| Formula | Symmetry | Theory | Remark | Result |
|---|---|---|---|---|
| Zr2Au2InAl intermetallic | Pm | r²SCAN | - | volume per atom 22 Å^3/atom |
| FeCuAl2 intermetallic | P4/mmm | r²SCAN | With all its spins parallel, the crystal lies 88 meV per spin above this order in r2SCAN, which is far less than in the model. So its spins don't follow the model, and none of these values can be relied on | ⟨μ_spin(Fe)⟩ including induced moments 1 Bohr magnetons |
| (C6H12N10)Cl2 | P-1 | r²SCAN | - | r2SCAN gap without SOC 2.22 eV |
| Mn2TaGa intermetallic | Fm-3m | r²SCAN | - | average Bader volume per Mn atom 13.0 Å^3; average Bader volume per Ta atom 16.8 Å^3; average Bader volume per Ga atom 15.5 Å^3 |